formula	case	method	remark	mean phonon-defect scattering rate from the mass change alone (2 THz) [ns⁻¹]	mean phonon-defect scattering rate from the mass change alone (3 THz) [ns⁻¹]	mean phonon-defect scattering rate from the mass change alone (4 THz) [ns⁻¹]	mean phonon-defect scattering rate from the mass change alone (6 THz) [ns⁻¹]	mean phonon-defect scattering rate from the mass change alone (8 THz) [ns⁻¹]	mean phonon-defect scattering rate from the mass change alone (12 THz) [ns⁻¹]
β-N4Si3	magnesium substituting for silicon, defect charge -2, concentration 1e20 cm⁻³, carrier-phonon scattering not included	HSE06 (partly with r2SCAN force constants) + T-matrix and Boltzmann transport	the same calculation in r2SCAN missed its lab check on dopants that give free carriers; this method makes the pure crystal's conductivity far too high	0.0023	0.016	0.039	0.26	0.95	1.4